crystal, space group, case, method, remark, result
O₂S₃Sb₂Sr₂, #12, +1.2% equibiaxial strain in (001), DFT-r2SCAN, without LO-TO splitting, highest zone-center phonon 644 cm⁻¹
Al₂Fe, #70, -, B3PW91, -, volume 12.4 Å³ per atom